Simulation summary

Q: What does MACE-MPA-0+D3(BJ) (machine-learned potential) give for ordered Mg$_{0.5}$Zn$_{0.5}$Se (space group P6$_{3}$mc, no. 186) (at p = 2 GPa)?
A: The V/N is 24 A^3/atom.